Computed values

hexagonal BN, O–N complex (O_N–N_B), at the measured lattice, charge -1, atom: B with 1 O at 1.37 Å and 2 N at 1.45 Å, 1.4 Å from the defect
functional: r²SCAN ΔSCF
remark: such values missed their lab check, which had only other elements
B 1s core-level binding energy shift from the defect-free crystal: -0.54 eV
initial-state term of ΔE_B(B 1s) (defective minus perfect crystal): -0.36 eV
final-state relaxation contribution to the B 1s BE shift from the perfect-lattice value: -0.18 eV